Simulation summary

When the initial uptake of tricarbonyl(2,3-dimethylbutadiene)ruthenium after the inhibitor bis(dimethylamino)dimethylsilane (100 Pa; a layer with a one-molecule gap in each cell wherever it stays) on bare TiN(100) versus amorphous Si3N4 with 4.3 NH2 and 4.3 NH per nm² (precursor at 10 Pa) is calculated with transition-state theory on optB88-vdW//r²SCAN+rVV10 (no better than guessing on published processes) (remark: r2SCAN+rVV10 missed its lab check on sticking probabilities; first steps on ideal surfaces, not a film's selectivity; one patch of a glass that a learned potential made; the limits are for a further step that takes 1 s or no time; the slab has a lower form; this approach missed its lab check on selectivity; uptake on TiN(100) is rough), the log₁₀ of uptake rate on TiN(100) over Si3N4 (lower limit, 150 °C) is -9.9 and the log10 of the TiN(100)/Si3N4 uptake rate ratio, upper limit, at 150 °C is 14.2. When a Zn atom (bonded to 5 O; 3.98 Å from the defect) at an O vacancy holding two H (charge +2; as one H on metal and a hydroxyl; the missing O was bonded to 3 In and 1 Zn; nearest metals In at 2.0 Å, In at 2.5 Å, In at 2.6 Å, Zn at 2.6 Å and In at 3.6 Å) in amorphous In-Ga-Zn oxide (In:Ga:Zn = 5:1:3) is calculated with r2SCAN (remark: such values missed their lab check; a learned potential made the glass), the C_Q (e²qQ/h) of ⁶⁷Zn is 13.4 MHz and the EFG tensor asymmetry is 0.41. We ran scalar-relativistic r²SCAN on an isolated pair of neutral Rb atoms (lowest electronic state found, relative to the separate atoms) (remark: not checked against measurements) and found that its interaction energy ΔE_int at 3.5 Å is -0.094 eV. When the W_Si defect in the first atomic layer of Si-terminated t-WSi2(112) is calculated with rev-vdW-DF2 (remark: this method missed its lab check on pure metals), the W-for-Si substitution energy vs. solid tungsten and silicon is 2.54 eV and the segregation energy E_seg with respect to the same type of site at a depth of 4.4 Å (negative if this site is favoured) is 0.24 eV.